DFT results

With r²SCAN-L, we obtain for TiIn2N3 (space group Cmmm, No. 65) a theoretical E_gap of 0.0 eV.
Calculations on Ti2N2Se (space group P-3m1) with HSE06 hybrid DFT yield a theoretical E_gap of 0.0 eV.
Calculations on carbon dioxide (space group P42/mnm, No. 136) with HSE06+D3 yield a theoretical E_gap of 8.3 eV.
With PBEsol+DMFT, we obtain for iron (space group Fm-3m, No. 225) a theoretical E_gap of 0.0 eV. In the lab, Fe (Im-3m) shows a band gap of 0 eV (a metal, no gap).
With HSE06 hybrid DFT, we obtain for CdZn4Te5 (space group R-3m) a theoretical E_gap of 0.0 eV.
Calculations on Zn3HgSe4 (space group P-4m2, No. 115) with HSE06 hybrid DFT yield a theoretical E_gap of 1.5 eV.
With optB88-vdW, we obtain for cubic SrTiO3 (space group Pm-3m) (-1.2% biaxial strain in the (111) plane) a theoretical E_gap of 1.8 eV. Experimentally, unstrained SrTiO3 (Pm-3m) has a band gap of 3.2 eV (298 K).
With DD-r²SCANH, we obtain for UCsO3Br (space group P21/m, No. 11) a theoretical E_gap of 5.0 eV.
With GLLB-SC, we obtain for Cu2GaAlS4 (space group I-4) (+1.5% uniaxial strain along [110]) a theoretical E_gap of 2.8 eV.
Calculations on NiCoLaAs2 (space group P4/nmm, No. 129) with r2SCAN meta-GGA yield a theoretical E_gap of 0.0 eV.
Calculations on AlIn6As5Sb2 (space group R3m, No. 160) (fixed In6AlP5Sb2 cell) with HSE06 hybrid DFT yield a theoretical E_gap of 0.2 eV.
With DFT (PBEsol), we obtain for SrPdAgAsSb (space group P4/nmm) a theoretical E_gap of 0.0 eV.
Calculations on Cd4GeTe5 (space group R-3m, No. 166) with DFT (PBEsol) yield a theoretical E_gap of 0.0 eV.
With rMS-RPBEl, we obtain for GaIn3Zn2Mg12 (space group P-6, No. 174) ((10-10) plane strained biaxially by +3%, remaining dimensions unchanged) a theoretical E_gap of 0.0 eV.
With HSE06 hybrid DFT, we obtain for AlGa4P5 (space group I-4m2, No. 119) (under 3 GPa pressure) a theoretical E_gap of 2.2 eV.
Calculations on Pt5ZnP (space group P4/mmm) with HSE06 hybrid DFT yield a theoretical E_gap of 0.0 eV.